First-principles data

formula, space group, case, theory, result
hexagonal NaBaP, P-62m, -, r2SCAN meta-GGA, theoretical Kane energy EP of the lowest direct interband transition 0.75 eV
monoclinic Ge2TeS, Cm, -, r2SCAN meta-GGA, theoretical Kane energy EP of the lowest direct interband transition 1.80 eV
orthorhombic CaInBr3, Cmcm, -, r2SCAN+rVV10, theoretical Kane energy EP of the lowest direct interband transition 1.79 eV
hexagonal BaSrAs2, P6_3/mmc, -, r2SCAN+rVV10, theoretical Kane energy EP of the lowest direct interband transition 0.86 eV; theoretical absorption onset relative to the band gap 0.31 eV
rhombohedral Li3Al2Nb3O12, R3, "gap: HSE06, wavelength: 589, thickness: 500", r2SCAN meta-GGA, theoretical Kane energy EP of the lowest direct interband transition 0.00 eV
Ba2CdSe3, Pnma, -, r2SCAN meta-GGA, theoretical Kane energy EP of the lowest direct interband transition 1.85 eV
orthorhombic SrCuScS3, Cmcm, -, r2SCAN meta-GGA, theoretical Kane energy EP of the lowest direct interband transition 0.01 eV
Ba2AgPS, P63/mmc, "gap: HSE06, wavelength: 589, thickness: 500", r2SCAN meta-GGA, theoretical Kane energy EP of the lowest direct interband transition 6.89 eV
trigonal HgIn2Se2, P-3m1, -, r2SCAN+rVV10, theoretical Kane energy EP of the lowest direct interband transition 3.79 eV
orthorhombic RbKAsP2, Fmmm, -, r2SCAN+rVV10, theoretical Kane energy EP of the lowest direct interband transition 0.04 eV
trigonal SnPBr, P3m1, -, r2SCAN+rVV10, theoretical Kane energy EP of the lowest direct interband transition 7.00 eV; theoretical absorption onset relative to the band gap 0.04 eV
monoclinic Hg2Sb4O5Br4, P2_1/c, -, r2SCAN meta-GGA, theoretical Kane energy EP of the lowest direct interband transition 0.02 eV
BaZnO2, Cmcm, -, r2SCAN meta-GGA, theoretical Kane energy EP of the lowest direct interband transition 0.00 eV
trigonal Li2CuNbS4, P3_1, -, r2SCAN meta-GGA, theoretical Kane energy EP of the lowest direct interband transition 0.01 eV
orthorhombic HgCd2Br6, C222, -, r2SCAN+rVV10, theoretical Kane energy EP of the lowest direct interband transition 3.24 eV
rhombohedral K2ICl3, R-3m, "gap: HSE06, wavelength: 589, thickness: 500", DFT (PBE), theoretical Kane energy EP of the lowest direct interband transition 0.00 eV
orthorhombic ThTeS, Pnma, -, r2SCAN+rVV10, theoretical Kane energy EP of the lowest direct interband transition 0.00 eV
orthorhombic WMoSe4, Pmma, -, r2SCAN+D4, theoretical Kane energy EP of the lowest direct interband transition 0.24 eV
orthorhombic CsCdScSe3, Cmcm, -, r2SCAN meta-GGA, theoretical Kane energy EP of the lowest direct interband transition 0.46 eV
monoclinic Nb2O5, P2/m, -, r2SCAN meta-GGA, theoretical Kane energy EP of the lowest direct interband transition 0.01 eV
tetragonal Be8P2Se5, P4_2/nmc, -, r2SCAN+rVV10, theoretical Kane energy EP of the lowest direct interband transition 0.00 eV
BaMg3TiN4, I41/a, -, r2SCAN meta-GGA, theoretical Kane energy EP of the lowest direct interband transition 0.06 eV
triclinic In2(BF4)F, P-1, -, r2SCAN meta-GGA, theoretical Kane energy EP of the lowest direct interband transition 3.56 eV
tetragonal Lu2C3Cl2, I4/mmm, -, r2SCAN+D4, theoretical Kane energy EP of the lowest direct interband transition 0.00 eV; theoretical absorption onset relative to the band gap 0.86 eV
orthorhombic Cs2BiH, Cmcm, -, r2SCAN meta-GGA, theoretical Kane energy EP of the lowest direct interband transition 0.00 eV; theoretical absorption onset relative to the band gap 0.40 eV
Na2Ge2Se5, Cmcm, -, r2SCAN+rVV10, theoretical Kane energy EP of the lowest direct interband transition 0.43 eV
tetragonal Na13C4F12, P4/mmm, -, r2SCAN meta-GGA, theoretical Kane energy EP of the lowest direct interband transition 0.00 eV
monoclinic Hg3GeF6, P2/m, -, r2SCAN meta-GGA, theoretical Kane energy EP of the lowest direct interband transition 4.19 eV
double perovskite Ba2MgMoO6, -, -, r2SCAN+rVV10, theoretical Kane energy EP of the lowest direct interband transition 0.00 eV
KCuHfSe3, Cmcm, -, r2SCAN+rVV10, theoretical Kane energy EP of the lowest direct interband transition 0.19 eV
CdP4, P21/c, -, r2SCAN+rVV10, theoretical Kane energy EP of the lowest direct interband transition 0.74 eV
BaMgSbH, P4/nmm, -, r2SCAN meta-GGA, theoretical Kane energy EP of the lowest direct interband transition 0.00 eV; theoretical absorption onset relative to the band gap 0.46 eV